| crystal | space group | case | theory | remark | result | observed |
|---|---|---|---|---|---|---|
| In7AlN8 | Cm | - | MACE-MPA-0+D3(BJ) (machine-learned potential) | - | formation energy per atom -0.22 eV atom⁻¹ | - |
| TaNb | Cmmm | on the lattice of TaMo | RPBE | - | DOS near EF (about ±0.2 eV) 1.280 states/eV per atom; Fermi-surface average of vF 5.714 10⁵ m/s | - |
| Ge7Si | P3m1 | - | DFT-PBEsol | - | volume per atom 22.4 A^3/atom | - |
| HfSi5N8 | I-4 | - | PBE+rVV10L | - | formation energy per atom -1.06 eV atom⁻¹ | - |
| MoSSe | P3m1 | -3% biaxial strain in the (0001) plane | PBE+D3(BJ) | - | relative change in the (0001) interplanar spacing 1.169 % | - |
| ScLuF6 | P2/m | - | DFT-PBEsol | doubtful | hole effective mass (harmonic mean over directions) 2.246 m₀ | - |
| LaBiAl2O6 | Imm2 | - | GW (G0W0@PBE) | - | computed bandgap 4.39 eV | - |
| Heusler LuCu2In | - | under 10 GPa | DFT-PBE | without LO-TO splitting | ω_max(Γ) 182 cm^-1 | - |
| TiNb2N3 | P-3m1 | - | SevenNet-l3i5 (machine-learned potential) | - | formation energy per atom -1.21 eV atom⁻¹ | - |
| ZrSnSe4 | P-3m1 | -1% (0001) biaxial strain | PBE+D3(BJ) | - | volume per atom 24.5 A^3/atom | - |
| Be2Mn | P63/mmc | - | PW91 | - | DOS near EF (about ±0.4 eV) 0.626 states/eV per atom | - |
| c-BN | - | - | DFT-PBEsol | - | mass density 3.511 g/cc; average nearest-neighbor distance 1.562 Å; unit cell dimension a 3.607 Å; mean bond length between the N site and its 4 nearest neighbours 1.562 Å | density 3.49 g/cm³ (cubic (c-BN)), a = 3.616 Å (cubic, 300 K) |
| ScGe2TaO8 | I-4 | - | DFT-PBE | - | formation energy per atom -2.36 eV atom⁻¹ | - |
| WSn2S6 | P-3m1 | - | DFT (LDA) | - | volume per atom 19.8 A^3/atom | - |
| Al3PAs2 | Imm2 | - | DFT-PBEsol | - | vL (polycrystal) 6.347 km s⁻¹; S-wave velocity of the polycrystalline material 3.554 km s⁻¹; elastic-constant Debye temperature TD 419.9 K | - |
| Hf2TiN3 | Immm | - | DFT-PBEsol | - | volume per atom 10.7 A^3/atom | - |